{"formula": "KLaSn2O6", "sg": "P4/mmm", "xc": "HSEsol", "calculated smallest direct gap [eV]": 3.596}
{"formula": "ZrSiC2", "sg": "P6_3mc, No. 186", "xc": "DFT-PBEsol", "hole mass (harmonic mean over directions) [m_e]": 0.201}